Formula	Case	Method	Remark	Mean travel of the anions relative to the cations [Å]	Effective charge of an anion over its travel [e]
wurtzite GaN co-doped with Ca (16.7% of cation sites) and Si (16.7% of cation sites)	(0001) thin film, in-plane biaxial strain +2%, one Ga32Ca8Si8N48 quasirandom supercell, homogeneous ferroelectric switching along the path through the planar h-BN-like configuration	r2SCAN+rVV10	-	1.172	-3.08
polar orthorhombic Hf0.5Zr0.5O2 (S.G. 29, Pca21), 3.12% O site vacancies, uncompensated	(111)-oriented film at 0% epitaxial strain, biaxial, one Hf16Zr16O62 special quasirandom structure, uniform switching through the t-phase	r2SCAN+rVV10	-	0.612	-1.96
polar orthorhombic (Pca21) HfO2 with Si on 3.12% of the cation sites and Ti on 3.12% of the cation sites	stress-free, one quasi-random Hf30SiTiO64 cell, uniform polarization reversal through the tetragonal structure	r2SCAN+rVV10	the tetragonal structure is distorted	0.526	-1.94
wz-ZnO alloyed with Se at an anion fraction of 2.08%	σ = 0, Zn48O47Se cell, uniform +P → layered hexagonal → −P switching	r2SCAN+rVV10	-	1.259	-1.99
polar orthorhombic (Pca21) HfO2 with Ca on 6.25% of the cation sites and compensating vacancies on 3.12% of the O sites	(001) film with εxx = εyy = -2% in the film plane, one Hf30Ca2O62 SQS supercell, homogeneous reversal, former spacer layers carrying the polarization afterwards and former polar layers acting as spacers	r2SCAN+rVV10	-	0.535	-2.04
polar o-ZrO2 co-doped with cation-site La (6.25%) and anion-site H (3.12%)	mechanically free, single SQS configuration Zr30La2O62H2, uniform polarization flip, spacer layers turn polar and polar layers turn into spacers	r2SCAN+rVV10	-	0.553	-1.93
wurtzite ZnO alloyed with Be at 25% of the cation sites	(0001) thin film, in-plane biaxial strain -2%, one Zn36Be12O48 quasirandom supercell, homogeneous ferroelectric switching along the path through the planar h-BN-like configuration	r2SCAN+rVV10	-	1.300	-1.95
polar orthorhombic ZrO2 (S.G. 29, Pca21), 3.12% O site vacancies, uncompensated	(001) thin film, ε_biaxial = +2%, Zr32O62 supercell, coherent switching via Pbcm with oxygen passing through the cation layers	r2SCAN+rVV10	-	0.715	-2.09